Calculated properties

With RPBE at r²SCAN's lattice, we obtain for a B–Fe defect pair (B(Ga)–Fe(Ga)) in wurtzite GaN (space group P63mc) (C1-symmetric defect with net charge 0) a mean distance from B to 4 N neighbours (for the defect's B) of 1.651 Å.